Simulation summary

transition-state theory on r2SCAN+rVV10 predicts that the reaction [C6H5O3P]H* + Ru(EtCp)2 → [C6H5O3P]Ru(EtCp)* + EtCpH (Ru(EtCp)2 = bis(ethylcyclopentadienyl)ruthenium) at a full inhibitor layer of phenylphosphonic acid (bound by PhPO3H2 → PC6H6O3* + ½ H2; 1.9 per nm²) on Ru (0001), bare (1.57 nm² cell, gas at 10 Pa) (remark: not checked against measurements; with estimated vibrations) has an Arrhenius desorption energy E_des of the gaseous product, T = 250 °C of 2.13 eV, a log10 of the prefactor of desorption of the gaseous product in s⁻¹ at 250 °C of 18.7 and a lg(k_des/s⁻¹) for gaseous product desorption, T = 250 °C of -1.8.
transition-state theory on rev-vdW-DF2//r2SCAN+rVV10 gives the reaction pyridine → C5H4N* + H* (by C-H scission, with the H going to the surface's N) on bare cubic TaN(100), distorted (1.54 nm² cell, gas at 10 Pa) (remark: this method missed its lab check on sticking probabilities; a structure isn't fully relaxed; its electronic state is in doubt; the ideal slab's distortion is peculiar to this cell; with estimated vibrations) a log10 of the rate constant from the adsorbed state in s⁻¹ at 250 °C of -2.0.
transition-state theory on optB88-vdW//r2SCAN+rVV10 predicts that the reaction C6H5S* + H2 → PhSH + H* at a full inhibitor layer of benzenethiol (bound by PhSH → C6H5S* + ½ H2; 2.0 per nm²) on W (110), bare (1.48 nm² cell, gas at 10 Pa) (remark: r2SCAN+rVV10 missed its lab check on layers' densities and losses; a lower path may exist; the products lie above the transition state) has an Arrhenius activation energy at 250 °C, relative to the adsorbed state of 0.96 eV, a log10 of the rate constant from the adsorbed state in s⁻¹ at 250 °C of 0.8 and a decadic logarithm of the reaction probability per incident molecule at 250 °C of -28.8.
optB88-vdW//r2SCAN+rVV10 gives the reaction SiH3(NSi2H6) → SiH2(NSi2H6)* + H* at a full inhibitor layer of aniline (bound by aniline → C6H6N* + ½ H2; 4.5 per nm²) on clean TiN(100) (1.78 nm² cell) (remark: not checked against measurements) a TS energy relative to separated reactants of 1.50 eV, a TS energy on the inhibited surface relative to that on the uninhibited surface, each at its best site of 2.05 eV and an energy change of reaction from isolated reactants to adsorbed products of 1.48 eV.
optB88-vdW//r2SCAN+rVV10 gives the reaction N-H* + MoCl5 → N-MoCl4* + HCl on Si(100)-(2×1), with one NH2 and one H on each dimer, and every NH2 on the same side of the row (1.18 nm² cell) (remark: not checked against measurements; other bonds change too) an overall reaction energy, separated reactants to separated products of -0.65 eV.
r2SCAN+rVV10 predicts that H2 adsorbed on disordered RuO2 layer on Ru(0001), with 3.8 OH per nm² (a model of ruthenium's native oxide), carrying the product of O-H* + Mo(NMe2)4 → O-Mo(NMe2)3* + HNMe2 (1.57 nm² cell) (remark: one patch of a glass that a learned potential made; the precursor's own reaction is doubtful) has a shortest adsorbate–surface H–Ru distance (H of the adsorbate, Ru of the surface) of 3.22 Å and an adsorbate net charge from Bader analysis of 0.00 e.
transition-state theory on r2SCAN+rVV10 predicts that MoF6 adsorbed on a full inhibitor layer of acetic acid (bound by AcOH + OH* → C2H3O2* + H2O; 5.4 per nm²) on amorphous Al2O3 with 7.2×10¹⁴ OH/cm² (1.11 nm² cell) (remark: not checked against measurements; one patch of a glass that a learned potential made; the inhibitors move aside, over an unknown barrier; the reference layer relaxed to a lower form; the slab has a lower form; with estimated vibrations) has a common logarithm of k_des in s⁻¹ for the molecularly adsorbed species leaving intact at 250 °C of 12.0.
r2SCAN+rVV10 predicts that (cyclopentadienyl)indium adsorbed on a full inhibitor layer of butanethiol (bound by BuSH → C4H9S* + ½ H2; 5.9 per nm²) on Mo (110), bare (1.54 nm² cell) has a minimum distance between hydrogen atoms of the molecule and hydrogen atoms of the inhibitors of 2.43 Å, a z(In, precursor) − z(top heavy atom, undisturbed layer) of 5.1 Å and an adsorbate net charge from Bader analysis of 0.01 e.